We ran LAK on intermetallic MgAg$_{2}$ in P6$_{3}$/mmc, no. 194 and found that its density of states within about 0.4 eV of the Fermi level is 0.367 states/eV per atom.